Computed values

compound & space group & method & result \\
\hline
BaGa & R$\bar{3}$m & r²SCAN+rVV10 & number of 5p electrons per barium atom in filled states 6.0; occupied Ba 5p band center relative to the Fermi level -14.22 eV; number of 4s electrons per gallium atom in filled states 1.2; occupied Ga 4s band center relative to the Fermi level -6.32 eV; number of 4p electrons per gallium atom in filled states 2.8; occupied Ga 4p band center relative to the Fermi level -2.12 eV \\
Ba$_{3}$Ag$_{4}$Al$_{7}$ & C2/m & DFT-r2SCAN & interband imaginary permittivity ε″ at 3 eV 11; interband imaginary permittivity ε″ at 5 eV 3.7 \\